First-principles data

formula & space group & system & theory & result \\
\hline
orthorhombic ordered Cd$_{0.4}$Hg$_{0.4}$Zn$_{0.2}$Se & Imm2 & - & PET-OMat-S (machine-learned potential) & minimum optical phonon frequency ω$_{min}$ at the Γ point (imaginary modes negative) 20.74 1/cm; average lattice thermal conductivity at 300 K 1.232 W/(m·K); isotopically pure lattice thermal conductivity κ$_{pure}$ at 300 K, averaged over x, y and z 1.240 W/(m·K) \\
orthorhombic ordered In$_{0.5}$Al$_{0.5}$P$_{0.5}$As$_{0.5}$ & Pmm2 & keeping the InGaPAs lattice & DFT-PBEsol & minimum optical phonon frequency ω$_{min}$ at the Γ point (imaginary modes negative) 44.87 1/cm \\